First-principles data

Task: estimate the PBEsol result for P incorporated on the O sublattice (site 2 of 3) in RhIr₃O₈ (space group Cmmm) (1 in every 16 substituted).
Answer: substitution energy E_sub 2.6 eV

Task: estimate the SCAN result for HgZnSeTe(112̄0) surface (space group P3m1) (film thickness 6.5 Å).
Answer: calculated minimum direct band gap 1.531 eV

Q: What does PBEsol give for a two-dimensional crystal of Sn₃GeTe₂S₂Se₄?
A: The electronic DOS in a window of about ±0.4 eV centered on the Fermi energy is 0.234 states/eV per atom.

Q: What does SCAN give for Cu substituting for Ru in LaRuSi (space group P4/nmm) (1 in 8)?
A: The electronic DOS in a window of about ±0.4 eV centered on the Fermi energy is 0.573 states/eV per atom.

Q: What does PBE give for HgZn₄Se₄Te(100) surface (space group Imm2) (film thickness 4.2 Å)?
A: The electron affinity is 3.8 eV.

Q: What does PBE give for the (100) surface of CaSrO4 (space group I422) (7.3 Å film)?
A: The electron affinity is 1.3 eV.

Task: estimate the PBE+D3 result for a neutral Si vacancy defect (site 1 of 2) in SnSi₃O₈ (space group Cmmm) (24-atom supercell).
Answer: calculated largest eigenvalue gap in the neighborhood of the Fermi level 3.309 eV and calculated HOMO-LUMO gap 0.000 eV

Q: What does PBEsol give for neutral antisite K on the In sublattice in KInTe₂ (space group I4/mcm) (32-atom simulation cell, with respect to the elemental phases) (remark: doubtful)?
A: The energy of formation is 1.2 eV.

Q: What does WC give for neutral antisite Fe on the Bi sublattice (site 1 of 2) in LaBi₂FeO₆ (space group R3) (30-atom supercell)?
A: The total magnetization of the cell is 20 Bohr magnetons and the maximum site-projected spin moment is 3.980 Bohr magnetons.

Task: estimate the PBE result for a neutral O interstitial in HfZrTiGeO₈ (space group I4̄) (24-atom simulation cell, with respect to the elemental phases) (remark: doubtful: it includes the strain energy of another functional's geometry).
Answer: energy of formation 2.5 eV

Task: estimate the PBEsol result for the (10-11) surface of Y2TeO6 (space group R-3) (4.9 Å film).
Answer: calculated minimum direct band gap 3.047 eV

Q: What does PBEsol give for Ta(001) surface (space group Im3̄m) (film thickness 6.6 Å)?
A: The average nearest-neighbor distance is 2.763 Å, the extent of the slab's atomic coordinates along the surface normal is 4.648 Å and the smallest interatomic separation is 2.763 Å.

Task: estimate the HSE06 result for a two-dimensional crystal of W₂SeTe₃ (remark: doubtful).
Answer: E_vac − E_VBM 4.8 eV

Task: estimate the rigid-ion Morse (force field) result for the (110) surface of NiO (space group Fm-3m) (8.7 Å film).
Answer: surface energy per unit area 2.1 J/m^2

Task: estimate the LDA result for a neutral Cu vacancy in L12 Cu3Ag (space group Pm-3m) (32-atom cell).
Answer: electronic DOS in a window of about ±0.4 eV centered on the Fermi energy 0.303 states/eV per atom

Experiment gives SiC (F-43m) a bulk modulus of 224 GPa (β (cubic)).
Q: What does MACE-MPA-0 (machine-learned potential) give for zinc blende SiC?
A: The bulk modulus B is 217 GPa.